atom of nitrogen bound to the silicon-terminated (10-12) face of NbSi2 already covered with 3.9 chlorine atoms per square nanometer, supercell area of 1.53 nm²; optB88-vdW//rev-vdW-DF2 (remark: the same calculation in rev-vdW-DF2 missed its lab check on clean surfaces); formation energy (against NH3(g) and H2(g)): -0.62 eV
fluorine-on-oxygen substitutional defect in InGaZnO4 (amorphous, low density, 5.24 g/cm³), arithmetic mean of 3 sites, each with 1 In and 2 Zn adjacent to the defect anion, E_F at the CB edge, μ set by ½F2 and ½O2; HSE06 (remark: a learned potential made the glass; not checked against measurements); formation energy (charge +1): -1.00 eV
Rh(cyclo[CCH2CH2CHCHCH2CH2CH]) adsorbed on Rh(211) precovered with 15.0 O atoms per nm², supercell area of 1.07 nm²; rev-vdW-DF2 (remark: this method missed its lab check on clean surfaces; the surface itself rearranges; the search may have missed a lower arrangement of the layer); formation energy (against Rh(s), CH4(g) and H2(g)): 7.54 eV
Co on Si's site near the interface of pseudomorphic Si0.75Ge0.25 on Si(001), 2.1 Å into the Si0.75Ge0.25 from interface 1, at a site bonded to 4 Si, Fermi level at the VBM of Si0.75Ge0.25, against hcp Co and Si; r²SCAN (remark: one site in one model; not checked against measurements); formation energy (charge 0): 1.85 eV; formation energy (charge -1): 2.11 eV; formation energy (charge -2): 2.74 eV
SiH3SiH2 adsorbed on Si-terminated TaSi2(10-12) precovered with 9.2 Cl per nm², 1.53 nm² cell; r2SCAN+rVV10//rev-vdW-DF2 (remark: the same calculation in rev-vdW-DF2 missed its lab check on clean surfaces; the surface itself rearranges; the layer rearranges into a higher form than its reference, and a lower one may exist; the layer has a lower arrangement that the search missed; may include a further rebuilding of the surface; the layer is metastable); formation energy (against SiH4(g) and H2(g)): 0.63 eV
interstitial H near the Si3N4/Si(001) interface, interface 1, depth 0.4 Å (a-Si3N4), coordinated by 1 N at charge +1 and by 1 Si at charge -1, E_F = Si VBM, H2 reference molecules; HISS (remark: one site in one model; its rebonding leaves an atom further out short of a bond; not checked against measurements); formation energy (charge 0): 1.31 eV
CH2CHCH2 adsorbed on Al-terminated Ni2Al3(10-11); r2SCAN+rVV10//rev-vdW-DF2 (remark: the same calculation in rev-vdW-DF2 missed its lab check); formation energy (against CH4(g) and H2(g)): 1.92 eV
amorphous Ga-Zn-O (Ga:Zn = 5:1) containing one interstitial O2 molecule, void-adjacent site where it sits as triplet O2 in charge state 0, neither O bonded to a metal, E_F at the CBM, relative to O2 gas; HSE06 (relaxed in HSE06) (remark: a learned potential made the glass; not checked against measurements, and a related check on crystals missed; without dispersion; one site in one model); formation energy (charge 0): 1.09 eV; formation energy (charge -1): 0.16 eV; formation energy (charge -2): -0.77 eV